orthorhombic ordered Sn$_{0.5}$Si$_{0.5}$O$_2$ (space group C222$_1$) by PBE+D3(BJ) -> calculated band-gap energy 2.96 eV
SrCaTi2O6 (space group I-42m), (100) surface, 10.9 Å film by PBE0 -> calculated band-gap energy 4.85 eV